an O-vacancy defect near the Al-doped HfO₂/SiO₂/Si(001) interfaces (0.8 Å into the amorphous SiO2 from interface 2, the first interface of SiO2 with HfO2, total charge 0, reaction: Si-Si + H2 → Si-H + H-Si) was studied in DFT-HSE06 (remark: one path at one site in one model; an end point may not be fully relaxed; may include a change elsewhere in the stack; more than one step, with one saddle converged; not checked against measurements), where its transition-state energy, E_TS, with the bare neutral site and H₂ in the gas phase as the energy zero equals 2.84 eV.